{"formula": "AgCu5", "sg": "Cmmm", "case": "(100) surface, 10.9 Å film", "xc": "PET-OMAD-S (machine-learned potential)", "surface energy [J/m²]": 1.7}
{"formula": "K2MnCl4Br2(1 0 1) slab", "sg": "I4/mmm, no. 139", "case": "t_film = 5.7 Å", "xc": "r2SCAN+rVV10", "remark": "doubtful: it includes the strain energy of another functional's geometry", "surface energy [J/m²]": 0.2}
{"formula": "PtAuAgZn(1 1 0) slab", "sg": "P4mm, no. 99", "case": "t_film = 6.1 Å", "xc": "DFT (PBEsol)", "surface energy [J/m²]": 1.4}
{"formula": "Ta3Pd(1 0 0) slab", "sg": "Cmmm, no. 65", "case": "t_film = 10.3 Å", "xc": "EAM (force field)", "surface energy [J/m²]": 2.2}
{"formula": "SmCo2Ge2(1 0 1) slab", "sg": "I4/mmm, no. 139", "case": "t_film = 7.3 Å", "xc": "DFT (PBEsol)", "surface energy [J/m²]": 1.8}
{"formula": "TiTaSi", "sg": "P4/nmm", "case": "(101) surface, 9.6 Å film", "xc": "HSE06 hybrid DFT", "remark": "doubtful: it includes the strain energy of another functional's geometry", "surface energy [J/m²]": 2.9}
{"formula": "NiGeP3(0 1 0) slab", "sg": "Cc, no. 9", "case": "t_film = 15.8 Å", "xc": "r2SCAN+rVV10", "surface energy [J/m²]": 1.0}
{"formula": "Cu2CdIn2Se5", "sg": "Cm", "case": "(010) surface, 4.1 Å film", "xc": "WC", "remark": "doubtful: it includes the strain energy of another functional's geometry", "surface energy [J/m²]": 0.4}
{"formula": "YScCr2O8(1 0 0) slab", "sg": "I-4m2, no. 119", "case": "t_film = 3.5 Å", "xc": "r2SCAN meta-GGA", "surface energy [J/m²]": 0.7}
{"formula": "Zr4NiGa(1 0 0) slab", "sg": "I422, no. 97", "case": "t_film = 10.0 Å", "xc": "DFT-LDA", "remark": "doubtful: it includes the strain energy of another functional's geometry", "surface energy [J/m²]": 2.1}
{"formula": "TaOsSb(1 1 0) slab", "sg": "F-43m, no. 216", "case": "t_film = 10.9 Å", "xc": "PET-MAD-S 1.6+D3(BJ) (machine-learned potential)", "surface energy [J/m²]": 2.5}
{"formula": "MgSc5Pt4(1 1 0) slab", "sg": "P4/mmm, no. 123", "case": "t_film = 9.4 Å", "xc": "HSE12s", "remark": "doubtful: it includes the strain energy of another functional's geometry", "surface energy [J/m²]": 1.2}